Simulation summary

Within r²SCAN+rVV10 with HSE06 band edges, the tetragonal SnO (001)/orthorhombic PdSe$_2$ (001) interface is found to have a conduction offset (film less substrate) of -0.30 eV.
CaAgAu4 [F-43m] was studied in r2SCAN, where its field gradient Vzz (Au) equals -28.7 ×10²¹ V/m², its field gradient's asymmetry (Au) equals 0.00, its quadrupole coupling size (Au) equals 379 MHz and its highest NQR line (Au) equals 190 MHz.
Within r²SCAN+SOC, AuCr(SO4)2 [C2/m] is found to have a magnetic anisotropy constant of 0.045 MJ/m³ and a magnetic anisotropy energy of 0.048 meV per magnetic atom.
Within r2SCAN, tetragonal In$_2$AuHf [P4/mmm] is found to have a field gradient Vzz (Hf) of 3.69 ×10²¹ V/m², a quadrupole coupling size (Hf) of 301 MHz, a highest NQR line (Hf) of 64.4 MHz, a field gradient Vzz (Au) of 18.0 ×10²¹ V/m² and a field gradient's asymmetry (Au) of 0.00.
Within r2SCAN, Sr3IrAg [C2/m] is found to have a field gradient Vzz (Ir) of 4.48 ×10²¹ V/m², a field gradient's asymmetry (Ir) of 0.66, a quadrupole coupling size (Ir) of 88.4 MHz and a highest NQR line (Ir) of 47.4 MHz.
cubic barium monofluoride [I-43m] was studied in r2SCAN, where its volume equals 34.3 Å³/atom.
Within HSE06, a S dopant on a Ge site in zinc-blende Ge$_{0.5}$Si$_{0.5}$ [F-43m] (remark: further charges may be stable) is found to have a zero phonon line (hole capture at charge 0) of 0.76 eV, a relaxation energy (hole capture at charge 0) of 0.07 eV, an emission peak if radiative (hole capture at charge 0) of 0.68 eV and an emission width at 300 K (hole capture at charge 0) of 0.15 eV.
orthorhombic AuLaOTe [Cmme] was studied in r2SCAN, where its quadrupole coupling size (Au) equals 370 MHz, its highest NQR line (Au) equals 189 MHz, its field gradient's asymmetry (O) equals 0.78, its quadrupole coupling size (O) equals 0.213 MHz and its highest NQR line (O) equals 0.059 MHz.
tetragonal Zn$_5$Pd$_4$Mn [P4/mmm] was studied in r²SCAN+SOC, where its magnetic anisotropy energy equals 0.12 meV per magnetic atom.
The 119Sn Mössbauer spectrum of HgSnAs2 [I-42d] was studied in r²SCAN+rVV10, where its field gradient Vzz (Sn) equals -0.139 ×10²¹ V/m².
Within r2SCAN, monoclinic Al$_2$Au$_2$AgCu$_2$ [C2/m] is found to have a field gradient's asymmetry (Ag) of 0.14.
rhombohedral Rh$_4$FeGe$_2$ [R-3m] was studied in r²SCAN+SOC, where its magnetic anisotropy constant equals -0.032 MJ/m³ and its magnetic anisotropy energy equals -0.020 meV per magnetic atom.
Within evGW0, Cs2AgSbCl6 double perovskite [Fm-3m] (on the r2SCAN+rVV10 structure) is found to have a computed least direct gap of 4.19 eV.
Within r2SCAN, the 193Ir nuclear gamma resonance (NGR) spectrum of tetragonal PtIrRh$_2$ [P4/mmm] is found to have a quadrupole splitting (Ir) of -0.32 mm/s, a field gradient Vzz (Ir) of -2.10 ×10²¹ V/m² and a field gradient's asymmetry (Ir) of 0.00.
Ni4Pd5 [I4/mmm] was studied in r2SCAN, where its field gradient Vzz (Ni) equals 3.10 ×10²¹ V/m², its field gradient's asymmetry (Ni) equals 0.97, its quadrupole coupling size (Ni) equals 12.1 MHz and its highest NQR line (Ni) equals 6.96 MHz.
A vacancy on the O sublattice in rhombohedral ordered LiTa$_{0.125}$Nb$_{0.875}$O$_3$ [R3] (9b lattice site, (x, y, z) = (0.02, 0.67, 0.22), growth limit where this defect forms most easily) was studied in r²SCAN with HSE06 band edges (remark: further charges may be stable), where its formation energy with Fermi level in mid gap equals -0.71 eV.